Simulation summary

formula, system, functional, remark, stable charge state at the a-InGa3Zn2O8 VBM [e], thermodynamically stable charge state for E_F at the a-InGa3Zn2O8 CBM [e]
V_Ga–H complex near the a-Al2O3/a-InGa3Zn2O8 interface, distance from interface 1 into the amorphous InGa3Zn2O8: 2.2 Å, HISS, one site in one model; shallow levels aren't counted; the defect moves or rebonds away from this site; includes a wider rearrangement of the stack, 2, -2
O vacancy near the amorphous HfO2/amorphous InGa3Zn2O8 interface, "mixed Ga/In coordination (2 Ga, 1 In), 6.3 Å inside a-InGa3Zn2O8 from interface 1", r²SCAN, one site in one model; shallow levels aren't counted; a nearby site is lower; a lower state of another sort isn't counted; a lower structure may be missing, 2, 0.00